At the DFT (PBEsol) level, a Sn-for-Si substitution in Sc3CuZn3Si2 [P31m, no. 157] (site fraction 1/6) shows a ΔE_sub of 0.8 eV.

At the SevenNet-0 (machine-learned potential) level, Ni substituting for Zn in chalcopyrite ZnSnAs2 [I-42d] (1 in 8) shows a ΔE_sub of 0.8 eV.

According to PET-OMat-S (machine-learned potential), Li substituting for Pd in Pt5Pd [P4/mmm] (1 in 4) has a ΔE_sub of -1.4 eV.

According to r2SCAN+SOC, S substituting for Se in Sc2Se [P63/mmc] (1 in 8) has a ΔE_sub of -0.6 eV.

At the PET-OMat-S (machine-learned potential) level, Fe substituting for Al in Ti3AlC2 [P63/mmc] (1 in 8) shows a ΔE_sub of 1.7 eV.

At the PET-OMAD-S (machine-learned potential) level, a P-for-Te substitution (site 1 of 4) in Cd3STe2 [P1, no. 1] (site fraction 1/8) shows a ΔE_sub of 1.2 eV.

According to r2SCAN+D3(BJ), a Cl-for-Se substitution (next to 1 Ir and 2 Sn) in IrSnSe4 [C2/m, no. 12] (site fraction 1/24) has a ΔE_sub of -1.3 eV.

At the DFT (PBEsol) level, a Se-for-Br substitution in Y2O2BrI [P4mm, no. 99] (site fraction 1/4) (remark: doubtful: it includes the strain energy of another functional's geometry) shows a ΔE_sub of 2.5 eV.

According to r2SCAN+D3(BJ), a Bi-for-Sn substitution (site 1 of 3) in Sn5S8Se2 [P-3m1, no. 164] (site fraction 1/15) has a ΔE_sub of 1.4 eV.

According to r2SCAN meta-GGA, a Ga-for-Sb substitution in Mg3Pd4Sb [R-3m, no. 166] (site fraction 1/4) has a ΔE_sub of -0.3 eV.

According to DFT (PBEsol), a Bi-for-Ca substitution in CaYCuSTe2 [Cmcm, no. 63] (site fraction 1/6) has a ΔE_sub of 4.2 eV.

At the MACE-MPA-0 (machine-learned potential) level, a Si-for-C substitution (site 1 of 2) in TaNb2C3 [C2/m, no. 12] (site fraction 1/18) shows a ΔE_sub of 2.3 eV.